Simulation summary

| Formula | Space group | Theory | Electron band mass [m_0] |
|---|---|---|---|
| Mg2Zn2STe3 | Pmm2 | r2SCAN | 0.19 |